formula  symmetry  theory  result
Hf4Pt3Au  Pm  r2SCAN  average Bader volume of Hf 13.4 Å3; average Bader volume of Pt 24.6 Å3; average Bader volume of Au 24.2 Å3
C28H24N2O2S  C2  r2SCAN+rVV10  main component Vzz of the EFG tensor at O -14.9 ×10²¹ V/m²; ηQ(O) 0.16; O quadrupolar coupling magnitude 9.25 MHz; O NQR frequency ν_NQR (highest line) 2.76 MHz; main component Vzz of the EFG tensor at N -9.62 ×10²¹ V/m²; ηQ(N) 0.05